Simulation summary

crystal, space group, theory, d_interlayer (bulk) [angstrom], shortest interlayer contact [angstrom]
Pd2IrSe6, "C2/m, no. 12", r2SCAN+rVV10, 4.97, 3.16
PdZr2Se6, "C2/m, no. 12", r2SCAN+rVV10, 6.52, 3.56
Nb2RhS6, "C2/m, no. 12", r2SCAN+rVV10, 5.92, 3.35
AgP10, "P-1, no. 2", r2SCAN+rVV10, 9.81, 3.19